Ti3MoCN3 (space group Pmm2) / LDA / DOS within ~0.2 eV of E_F: 0.433 states/eV per atom
CuRuLa4 (space group Cmmm, No. 65), in the unit cell of La4RuIr / vdW-DF / DOS within ~0.2 eV of E_F: 1.316 states/eV per atom